Within DD-RSH-CAM, Cs2Sb2STe2Se [P1, triclinic] (constrained to the Rb2Sb2STe2Se lattice) is found to have a theoretical lowest direct band-gap energy E_dir of 2.267 eV. Ca3WO6 (tricalcium tungstate) [C2/m, monoclinic] was studied in N12-SX, where its theoretical lowest direct band-gap energy E_dir equals 4.829 eV. BaCa2SeO6 [R-3, rhombohedral] ((0001) plane strained biaxially by +1%) was studied in DFT (PBEsol), where its theoretical lowest direct band-gap energy E_dir equals 2.756 eV. Within RS-DDH, Be4Te3Se [Amm2, orthorhombic] is found to have a theoretical lowest direct band-gap energy E_dir of 2.941 eV. Within HSE06 hybrid DFT, Li2TiF6 (lithium hexafluorotitanate) [Fm-3m, cubic] is found to have a theoretical lowest direct band-gap energy E_dir of 7.205 eV and a median photon energy of the optical transitions of 11.55 eV. palmierite-type Ba3Nb2O8 ((10-10) plane strained biaxially by -2%) was studied in HSE06 hybrid DFT, where its theoretical lowest direct band-gap energy E_dir equals 6.288 eV. Ba3PCl3 [Pm-3m, cubic] was studied in TPSSh, where its theoretical lowest direct band-gap energy E_dir equals 1.644 eV. K3RbGe2As4 [Cm, monoclinic] (+2% strain along [100], no Poisson relaxation) was studied in DD-r2SCANH, where its theoretical lowest direct band-gap energy E_dir equals 2.178 eV.